Calculations on CsCl-type BeCo with r²SCAN yield a density ρ of 6.62 g cm⁻³, an E_hull (compound itself excluded from the hull) of 4 meV/atom, an E_coh of 4.44 eV per atom and an electronic density of states at the Fermi level N(EF) of 0.85 per eV per atom. Experimentally, it has a density of 6.307 g/cm³ (X-ray density).

Calculations on Rh₅₃Gd₂₅ (P6̄m2, No. 187) with r²SCAN yield a density ρ of 11.31 g cm⁻³, an E_hull (compound itself excluded from the hull) of 5 meV/atom, an E_coh of 5.69 eV per atom and an electronic density of states at the Fermi level N(EF) of 0.55 per eV per atom.

Calculations on AlGeAsO₆ (Pc, No. 7) with r²SCAN+rVV10 yield a density ρ of 5.63 g cm⁻³, an E_hull (compound itself excluded from the hull) of 57 meV/atom and an E_coh of 5.18 eV per atom.

Calculations on GaZn₈LiSe₂S₈ (Pm, No. 6) (non-spin-polarized) with r²SCAN+rVV10 yield a density ρ of 4.21 g cm⁻³ and an E_coh of 3.35 eV per atom.

Calculations on CaY3Al8 (R3m) with r²SCAN yield a density ρ of 3.55 g cm⁻³, an E_hull (compound itself excluded from the hull) of 10 meV/atom, an E_coh of 4.12 eV per atom and an electronic density of states at the Fermi level N(EF) of 0.65 per eV per atom.

Calculations on Hf₆C₂N₅ (R3̄m, No. 166) with r²SCAN yield a density ρ of 12.17 g cm⁻³, an E_hull (compound itself excluded from the hull) of 237 meV/atom, an E_coh of 7.44 eV per atom and an electronic density of states at the Fermi level N(EF) of 0.16 per eV per atom.

Calculations on Be₂HfC₂ (P3̄m1, No. 164) with r²SCAN yield a density ρ of 7.96 g cm⁻³, an E_hull (compound itself excluded from the hull) of 50 meV/atom, an E_coh of 6.40 eV per atom and an electronic density of states at the Fermi level N(EF) of 0.05 per eV per atom.

Calculations on BeCu₂GeSe₄ (I4̄, No. 82) with r²SCAN+rVV10 yield a density ρ of 5.45 g cm⁻³, an E_hull (compound itself excluded from the hull) of 7 meV/atom and an E_coh of 3.83 eV per atom.

Calculations on NaAc2O2 (I4/mmm) with r²SCAN+rVV10 yield a density ρ of 5.36 g cm⁻³ and an E_coh of 5.31 eV per atom.

Calculations on Ba₂GeSiN₄ (Cmc2₁, No. 36) with r²SCAN yield a density ρ of 4.48 g cm⁻³, an E_hull (compound itself excluded from the hull) of 286 meV/atom and an E_coh of 4.72 eV per atom.

With r²SCAN+rVV10, we obtain for CdPrPSe (P3m1, No. 156) a density ρ of 5.57 g cm⁻³ and an E_hull (compound itself excluded from the hull) of 43 meV/atom.

With HSEsol, we obtain for Na20Ag3InGe8Se28 (P1) a density ρ of 4.03 g cm⁻³.

Calculations on Rh₅MnY₂B₂ (P4/mbm, No. 127) with r²SCAN yield a density ρ of 8.91 g cm⁻³, an E_hull (compound itself excluded from the hull) of -14 meV/atom, an E_coh of 5.88 eV per atom and an electronic density of states at the Fermi level N(EF) of 0.38 per eV per atom.

Calculations on Sn₃Ag₄PtLi₄ (P31m, No. 157) with r²SCAN yield a density ρ of 8.06 g cm⁻³, an E_hull (compound itself excluded from the hull) of 36 meV/atom, an E_coh of 3.10 eV per atom and an electronic density of states at the Fermi level N(EF) of 0.24 per eV per atom.

Calculations on Al2IrO6 (P42/mnm) with r²SCAN yield a density ρ of 6.67 g cm⁻³, an E_hull (compound itself excluded from the hull) of 42 meV/atom, an E_coh of 5.62 eV per atom and an electronic density of states at the Fermi level N(EF) of 0.13 per eV per atom.

With r²SCAN, we obtain for AgSrTe₂ (P4/nmm, No. 129) a density ρ of 6.33 g cm⁻³, an E_hull (compound itself excluded from the hull) of 68 meV/atom, an E_coh of 3.29 eV per atom and an electronic density of states at the Fermi level N(EF) of 0.11 per eV per atom.

Calculations on Pd₄LaBaGeSi₃ (P4/mmm, No. 123) with r²SCAN yield a density ρ of 7.17 g cm⁻³, an E_hull (compound itself excluded from the hull) of 45 meV/atom, an E_coh of 4.83 eV per atom and an electronic density of states at the Fermi level N(EF) of 0.54 per eV per atom.

Calculations on Hg2OsO6 (P42/mnm) with r²SCAN yield a density ρ of 9.39 g cm⁻³, an E_hull (compound itself excluded from the hull) of 190 meV/atom, an E_coh of 3.46 eV per atom and an electronic density of states at the Fermi level N(EF) of 0.07 per eV per atom.

With r²SCAN, we obtain for Au₁₇Ag₉Gd (Imm2, No. 44) a density ρ of 15.44 g cm⁻³, an E_hull (compound itself excluded from the hull) of 54 meV/atom, an E_coh of 3.37 eV per atom and an electronic density of states at the Fermi level N(EF) of 0.30 per eV per atom.

Calculations on Sb₂₃O₃₀F₃ (Cm, No. 8) with r²SCAN+rVV10 yield a density ρ of 5.47 g cm⁻³, an E_hull (compound itself excluded from the hull) of 55 meV/atom and an E_coh of 4.11 eV per atom.

Calculations on MgCu2-type Ni₂Yb with r²SCAN yield a density ρ of 10.85 g cm⁻³ and an electronic density of states at the Fermi level N(EF) of 1.92 per eV per atom.

With r²SCAN, we obtain for NbTaTi₃C₄N (Cm, No. 8) a density ρ of 7.61 g cm⁻³, an E_hull (compound itself excluded from the hull) of 20 meV/atom, an E_coh of 7.44 eV per atom and an electronic density of states at the Fermi level N(EF) of 0.28 per eV per atom.

With r²SCAN+rVV10, we obtain for Hg3ZnSe4 (I-42m) a density ρ of 7.50 g cm⁻³, an E_hull (compound itself excluded from the hull) of 24 meV/atom and an E_coh of 2.20 eV per atom.

Calculations on Ti₂Sc₂N₃ (R3̄m, No. 166) with r²SCAN yield a density ρ of 4.57 g cm⁻³, an E_hull (compound itself excluded from the hull) of 46 meV/atom, an E_coh of 6.37 eV per atom and an electronic density of states at the Fermi level N(EF) of 0.38 per eV per atom.